Simulation summary

rhombohedral PdGe64 in R-3m, I_i defect; r2SCAN; V(host + one I atom) − V(host): 46.1 Å^3; change in total magnetization of the cell upon insertion of one I atom: 0.00 Bohr magnetons